First-principles data

Within LAK, AgPbI3 (Cmcm) is found to have an average volume per atom of 39.4 Å3/atom.
SrLi2Pd (Cmcm) was studied in MS-B86bl, where its density of states within about 0.2 eV of the Fermi energy equals 0.369 states/eV per atom.
HfFeCoSi (P4_222) was studied in PET-OMat-S (machine-learned potential), where its shear modulus (VRH average) equals 41.40 GPa, its Hill-averaged Young's modulus equals 115.2 GPa, its single-crystal elastic constant C11 equals 207.6 GPa, its single-crystal elastic constant C12 equals 193.4 GPa, its single-crystal elastic constant C13 equals 141.6 GPa and its single-crystal elastic constant C33 equals 221.6 GPa.
Cs3Tl2GaO6 (C2/m) (-0.75% biaxial strain in the (010) plane) was studied in PBEsol, where its electron band mass equals 0.28 m₀.
ordered Zn0.25Cd0.75S (P-43m) was studied in SCAN, where its calculated smallest direct gap equals 1.626 eV.
Within SevenNet-l3i5 (machine-learned potential), Ir2Te (P6_3/mmc) is found to have an average volume per atom of 19.1 Å3/atom.
Within SevenNet-l3i5 (machine-learned potential), HfZrTi2O8 (Pm) is found to have an E_f of -3.17 eV atom⁻¹.
Within r²SCANh, Lu2S2Te (P-3m1) is found to have a calculated smallest direct gap of 3.166 eV.
Within MACE-MPA-0 (machine-learned potential), Mo4Ru3Al (Pmmm) (remark: without LO-TO splitting) is found to have a maximum zone-center phonon frequency (no LO-TO splitting) of 287 1/cm.
MoZrTi2O8 (P422) was studied in PBEsol, where its E_f equals -2.83 eV atom⁻¹.
Within GAM, ordered InP0.6Sb0.4 (Imm2) ((001) plane strained biaxially by +3%) is found to have an average volume per atom of 31.7 Å3/atom.
In3PbBi (P2_1/m) was studied in optB86b-vdW (remark: doubtful), where its density of states within about 0.2 eV of the Fermi energy equals 0.435 states/eV per atom.